tetragonal SnPb (space group I-4m2, tetragonal) by PET-MAD-S 1.6 (machine-learned potential) => alloy formation energy referenced to the I41/amd phases of tin and lead 25.60 meV atom⁻¹